Calculated properties

BN (space group F-43m), Nb on B's site
functional: r2SCAN with HSE06 band edges
remark: less sure for a partly filled d or f shell; the host's gap may be too narrow
(+1/0) defect level above the top of the valence band: 3.53 eV
(+1/0) defect level below the bottom of the conduction band: 2.26 eV

near-interface Si dangling bond with three O back-bonds at SiO2/Si-strained Si0.5Ge0.5(001), 3.6 Å into the amorphous SiO2 from interface 2, total charge 0, reaction: Si-Cl + H2O → Si-OH + HCl
functional: HSE06 hybrid DFT
remark: one path at one site in one model; not checked against measurements
energy of the transition state with respect to a lone neutral passivated site and a free H2O molecule: 1.21 eV
energy of the final configuration relative to an isolated uncharged passivated centre and one H2O molecule in vacuum: -0.13 eV

ordered Mg0.75Cd0.25Te (space group P-43m, No. 215), P_Cd, an ordered alloy
functional: HSE06 hybrid DFT
remark: a charge may not be stable
max. stable charge state q: 2 e
lowest thermodynamically stable charge state: -3 e

a-GaZnO (Ga:Zn = 5:1), O atom (bonded to 3 Ga; 3.19 Å from the defect) at an O vacancy (charge 0; the missing O was bonded to 2 Ga and 1 Zn; nearest metals Ga at 1.6 Å, Ga at 1.7 Å, Zn at 2.6 Å, Ga at 3.0 Å and Ga at 3.3 Å)
functional: r2SCAN meta-GGA
remark: such values missed their lab check; a learned potential made the glass
¹⁷O QCC (C_Q): 5.59 MHz
EFG asymmetry parameter η: 0.43

baddeleyite-type hafnium oxide, Ca_Hf–Ta_Hf pair, charge 0, spin 1/2, about C1 symmetry, nucleus: Hf with 7 O at 1.97 to 2.38 Å, 2.11 Å from the atom with the most spin
functional: PBEsol on HSE06 geometries
remark: this charge is never the stable one; the isotropic part lacks core polarization
¹⁷⁷Hf isotropic hyperfine parameter a_iso: -15.5 MHz
¹⁷⁷Hf anisotropic hyperfine parameter b (A∥ = a + 2b): 2.15 MHz

monoclinic (P21/c) HfO2 with Ba on 6.25% of the cation sites and Nb on 12.5% of the cation sites, stress-free, one quasi-random Hf26Nb4Ba2O64 cell
functional: DFT (PBEsol)
remark: not checked against measurements
relative energy (polar Pca2_1 phase = 0): -65.9 meV per formula unit

rutile (titanium dioxide), Os_Ti, charge -1, spin 1/2, about C2h symmetry, nucleus: Ti with 6 O at 1.87 to 2.05 Å, 2.84 Å from the atom with the most spin, mean of 2 alike
functional: PBEsol on HSE06 geometries
remark: hardly checked against measurements for such a metal
isotropic hyperfine parameter a for ⁴⁷Ti: -0.17 MHz
axial component of the ⁴⁷Ti hyperfine tensor, (A∥ − a_iso)/2: -0.26 MHz

Ti2CN (space group I41/amd), Mg on Ti's site, an ordered alloy
functional: r2SCAN meta-GGA
net Bader charge of magnesium: 1.70 e
μ(Mg): 0 μB
defect relaxation volume: 1.2 Å^3
nearest Mg–N separation: 2.16 Å
nearest Mg–C separation: 2.18 Å